Calculated properties

At the PW91 level, the point defect Sb_{Se} (site 1 of 3) in rhombohedral ordered MgS0.25Se0.75 (R3m) (1 in 12) (remark: doubtful: it includes the strain energy of another functional's geometry) shows a substitutional energy of 3.44 eV.